[r2SCAN] Ti5Si3 (titanium silicide) in P6_3/mcm, no. 193, chlorine at an interstitial site, in 1 bar HCl + 1 bar H2, provided no compound precipitates (remark: not checked against measurements; beyond the dilute limit, so only a formal value): log₁₀ solubility of Cl (Cl/host atomic ratio) at 100 °C = 4.2, log₁₀ solubility of Cl (Cl/host atomic ratio) at 400 °C = -0.4
[r2SCAN] TiB2 (titanium boride) in P6/mmm, no. 191, chlorine at an interstitial site, Cl2 partial pressure of 1 bar, provided no compound precipitates (remark: not checked against measurements): log₁₀ solubility of Cl (Cl/host atomic ratio) at 100 °C = -168.6, log₁₀ solubility of Cl (Cl/host atomic ratio) at 400 °C = -95.8, log₁₀ solubility of Cl (Cl/host atomic ratio) at 800 °C = -62.0